At the r2SCAN, with independent particles level, CsBaBi2 in #47 shows an extinction coefficient k of the film at 365 nm of 1.58 and a n_film(365 nm) of 2.60.
According to r2SCAN, with independent particles, Ti3Co4Cu in #166 has an extinction coefficient k of the film at 365 nm of 3.68 and a n_film(365 nm) of 3.27.
According to r2SCAN+U with the gap of HSE06, with independent particles, La3FeO6 in #36 has an extinction coefficient k of the film at 365 nm of 0.00 and a n_film(365 nm) of 2.13.
At the r2SCAN, with independent particles level, SrSb3 in #12 shows an extinction coefficient k of the film at 365 nm of 2.84 and a n_film(365 nm) of 2.51.
At the r2SCAN, with independent particles level, ScCoGe in #62 shows an extinction coefficient k of the film at 365 nm of 2.18 and a n_film(365 nm) of 2.69.
At the r2SCAN, with independent particles level, Li2CdSn in #225 shows an extinction coefficient k of the film at 365 nm of 3.09 and a n_film(365 nm) of 0.91.
At the r2SCAN+rVV10, with independent particles level, Co2PdTe6 in #162 shows an extinction coefficient k of the film at 365 nm of 2.67 and a n_film(365 nm) of 1.96.
According to r2SCAN with the gap of HSE06, with independent particles, Sc3GaO6 in #206 has an extinction coefficient k of the film at 365 nm of 0.00 and a n_film(365 nm) of 2.08.
According to r2SCAN+U with the gap of HSE06, with independent particles, AlV3O9 in #15 has an extinction coefficient k of the film at 365 nm of 0.00 and a n_film(365 nm) of 2.30.
At the r2SCAN+rVV10, with independent particles level, Tl5Hg2Te5 in #12 shows an extinction coefficient k of the film at 365 nm of 2.51 and a n_film(365 nm) of 3.00.
According to r2SCAN, with independent particles, Y6Ir2O in #12 has an extinction coefficient k of the film at 365 nm of 2.17 and a n_film(365 nm) of 2.23.
At the r2SCAN, with independent particles level, TiAu2 in I4/mmm shows an extinction coefficient k of the film at 365 nm of 1.63 and a n_film(365 nm) of 3.34.
According to r2SCAN, with independent particles, Hf3ZrO in #8 has an extinction coefficient k of the film at 365 nm of 2.78 and a n_film(365 nm) of 2.15.
At the r2SCAN+rVV10, with independent particles level, ZrSiTe in #129 shows an extinction coefficient k of the film at 365 nm of 2.06 and a n_film(365 nm) of 3.22.
At the r2SCAN with the gap of HSE06, with independent particles level, Y5Mo2O12 in #12 shows an extinction coefficient k of the film at 365 nm of 0.00 and a n_film(365 nm) of 2.32.
At the r2SCAN, with independent particles level, Hf6ON2 in P-31m shows an extinction coefficient k of the film at 365 nm of 1.95 and a n_film(365 nm) of 2.64.
At the r2SCAN, with independent particles level, YMnSi in #62 shows an extinction coefficient k of the film at 365 nm of 2.04 and a n_film(365 nm) of 2.57.
At the r2SCAN with the gap of HSE06, with independent particles level, Ba2U2O7 in #74 shows an extinction coefficient k of the film at 365 nm of 0.00 and a n_film(365 nm) of 2.04.
At the r2SCAN, with independent particles level, BaCa2Ge4 in Immm shows an extinction coefficient k of the film at 365 nm of 2.25 and a n_film(365 nm) of 2.82.
At the r2SCAN, with independent particles level, TaTe2 in #186 shows an extinction coefficient k of the film at 365 nm of 1.40 and a n_film(365 nm) of 3.98.
At the r2SCAN, with independent particles level, Mg3Zn2Ga3 in Pmmm shows an extinction coefficient k of the film at 365 nm of 3.94 and a n_film(365 nm) of 0.82.
At the r2SCAN, with independent particles level, Ta5Ge3B in #193 shows an extinction coefficient k of the film at 365 nm of 2.52 and a n_film(365 nm) of 2.83.
According to r2SCAN, with independent particles, Ca3Rh4Ge4 in #71 has an extinction coefficient k of the film at 365 nm of 2.09 and a n_film(365 nm) of 1.66.
At the r2SCAN+rVV10 with the gap of HSE06, with independent particles level, Co(SO4)F in #2 shows an extinction coefficient k of the film at 365 nm of 1.01 and a n_film(365 nm) of 2.38.